First-principles data

## Hf(OEt)4 adsorbed on bare W(110), coverage 0.67 per nm², intact
rev-vdW-DF2 results
shortest Hf-W bond length between adsorbate and surface: 2.79 Å

## a-Al2O3 slab with 7.2 surface OH per nm², reaction PH3 → PH2* + H*, lateral cell area: 1.11 nm²
HSE06-D3(BJ)//r2SCAN+rVV10 results
remark: r2SCAN+rVV10 missed its lab check on barriers; one patch of a glass that a learned potential made; the slab has a lower form
ETS − E(separated reactants): 1.85 eV

## CH3C(CH2)CH3* dissociation to CH3C(CH2)CH2* + H* at the (111) surface of copper
r2SCAN+rVV10//rev-vdW-DF2 results
remark: the same calculation in rev-vdW-DF2 missed its lab check
activation energy from the adsorbed reactant: 1.08 eV
ETS relative to the gas-phase reactant: 0.36 eV

## NO/IrAl(110), Al/Ir-terminated surface, simulation cell of 1.02 nm² in the surface plane
r2SCAN+rVV10//rev-vdW-DF2 results
remark: not checked against measurements
ΔE_ads per adsorbate (mean, 9.8 nm^-2, negative = exothermic): -1.55 eV

## ZnO (P63mc) with Al on 6.25% of the Zn sites (2.6×10²¹ cm⁻³), periodic array of neutral dopants, at the undoped r2SCAN lattice, no spin-orbit coupling
TASK on r2SCAN geometries results
remark: the same calculation in HSE06 missed its lab check
EF relative to the VB edge: 3.601 eV
energy upshift ΔE of the fundamental absorption edge: 1.770 eV
electron optical mass: 0.567 m0
unscreened Drude plasma energy: 2.54 eV

## CH3N(CH3)NH adsorbed on N-terminated ε-TaN(10-11)
rev-vdW-DF2 results
minimum adsorbate–surface N–Ta distance: 2.18 Å
longest C–N bond in the adsorbed species: 1.49 Å
intramolecular N–N bond length of the adsorbed species: 1.47 Å

## rutile SnO2 [P42/mnm], Fe on Sn's site, charge 0, spin 2, about D2h symmetry, nucleus: Sn with 6 O at 2.04 to 2.08 Å, 3.7 Å from the atom with the most spin, mean of 4 alike
HSE06 results
remark: the isotropic part lacks core polarization
isotropic ¹¹⁹Sn hyperfine coupling constant A_iso: -8.77 MHz
anisotropic part (A∥ − a)/2 of the ¹¹⁹Sn hyperfine interaction: -1.48 MHz

## adsorbed MoO2Cl2 on the Si0.5Ge0.5(100)-2×1 surface with singly H-terminated dimers (one H per dimer atom), undissociated, 0.82 molecules/nm²
r2SCAN+rVV10 results
remark: one random arrangement of the alloy; at best metastable, as a reacted form is lower in r2SCAN+rVV10
deformation energy of the substrate: 0.02 eV
adsorbate distortion energy: 0.03 eV
interaction energy of the strained adsorbate and surface in the distortion/interaction analysis: -0.52 eV
nonlocal vdW term of the adsorption energy: -0.33 eV
change in zero-point energy upon adsorption: 0.01 eV
highest harmonic wavenumber of the adsorbate: 1019 cm-1

## amorphous 2:1:1 indium-gallium-zinc oxide, O atom (bonded to 3 In; 3.33 Å from the defect) at an O vacancy (charge +2; the missing O was bonded to 2 In and 1 Zn; nearest metals In at 2.5 Å, In at 2.5 Å, Zn at 2.6 Å, Ga at 2.7 Å and Ga at 3.4 Å)
r2SCAN results
remark: such values missed their lab check; a learned potential made the glass
¹⁷O C_Q: 5.70 MHz
η (EFG): 0.34

## ordered Hf0.5Zr0.5O2 [Pc, #7], Sb replacing Hf, polar orthorhombic phase, Hf and Zr in alternate (001) planes, charge -2, spin 1/2, about C1 symmetry, nucleus: Zr with 7 O at 2.13 to 2.35 Å, with the most spin
PBEsol on HSE06 geometries results
remark: this charge is never the stable one; a lower, rearranged state exists
N↑ − N↓ in the atom's Voronoi cell: 0.244 electrons

## Ce-doped tetragonal Hf0.5Zr0.5O2 (P42/nmc) with 37.5% of the cation sites substituted, 0 GPa, Ce12Hf10Zr10O64 quasirandom supercell, single configuration
r2SCAN+rVV10 results
remark: not checked against measurements; the tetragonal cell is distorted, and is tetragonal only on average
mean optical dielectric constant: 5.73

## gaseous SiHClBr2⁻, doublet, anion of: dibromochlorosilane
ωB97X-D3(BJ) results
Si–H distance: 1.486 Å
Si–Cl distance: 2.114 Å
center–ligand internuclear distance R(Si–Br): 2.445 Å
angle between two Si–Br bonds: 156 deg
Br–Si–Cl angle: 99 deg
Br–Si–H angle: 95 deg